{"formula": "ZrMo₂N₃", "sg": "No. 193", "case": "point defect Mo_{Zr}⁰, 36-atom cell, from the pure elements", "xc": "SCAN+rVV10", "remark": "doubtful: it includes the strain energy of another functional's geometry", "E_f [eV]": 1.90}
{"formula": "Ga₆As₅Sb", "sg": "No. 6", "case": "point defect V_{As}⁰ (site 2 of 5), 48-atom cell, from the pure elements", "xc": "r2SCAN+D3(BJ)-ATM", "E_f [eV]": 3.62}
{"formula": "Ti₂TaAg₃Al₆", "sg": "No. 107", "case": "point defect Ta_{Ag}⁰ (next to 6 Ag, 2 Al and 4 Ti), 48-atom cell, from the pure elements", "xc": "r2SCAN+rVV10", "E_f [eV]": 0.86}
{"formula": "CaMg₂Cu₂", "sg": "No. 139", "case": "point defect Cuᵢ⁰, 25-atom cell, from the pure elements", "xc": "r²SCAN", "E_f [eV]": 1.08}